crystal, symmetry, theory, remark, E_f [eV/atom]
NiAu, P4/nmm, PBEsol, -, 0.08
pyrite-type zinc diselenide, No. 205, WC, doubtful: it includes the strain energy of another functional's geometry, -0.34
RuTlF6, No. 166, PBEsol, -, -1.83
VCoGe, No. 62, r2SCAN+rVV10, -, -0.27
WRh5, No. 189, MACE-MPA-0 (machine-learned potential), -, -0.16
Co2Ni4CuPt3, No. 5, r2SCAN, -, -0.08
Ca2MoAgO6, No. 12, PBEsol, -, -2.12
ordered TaTe1.25S0.75, No. 6, rev-vdW-DF2, -, -0.65
ordered Hf0.8Zr0.2Fe, No. 123, HSE06, doubtful: it includes the strain energy of another functional's geometry, 0.09
Sr2Ag2In, No. 127, LDA, doubtful: it includes the strain energy of another functional's geometry, -0.33
K5RbBr6, No. 8, PBEsol, -, -1.83
Sr2ZnPBi, No. 36, r2SCAN+rVV10, -, -0.96
IrRh2CoAl4, No. 166, PBEsol, -, -0.92
Bi2As2Se4TeS, No. 10, MS0, doubtful: it includes the strain energy of another functional's geometry, -0.11
MnCr3Pt12, No. 229, LDA, -, -0.20
Pt2AuAg8, No. 12, PET-OMat-S (machine-learned potential), -, -0.02